First-principles data

According to the relaxation of a second structure type (r2SCAN), antifluorite Rh$_2$P has a computed functional's gap in the rutile form of 0.00 eV.